Computed values

| Compound | Symmetry | Functional | Result | experimental value |
|---|---|---|---|---|
| SrCdSiS4 | I-4 | r2SCAN+rVV10 | mass density 3.61 g/cc; cohesive energy 4.22 eV per atom | SrCdSiS4 (orthorhombic): density 3.559 g/cm³ (single crystal, calculated from X-ray cell) |
| PTe2Ti2 | #164 | r2SCAN+rVV10 | mass density 5.70 g/cc; energy above the convex hull of competing phases -11 meV atom⁻¹; cohesive energy 4.72 eV per atom; density of states at the Fermi energy 0.39 per eV per atom | - |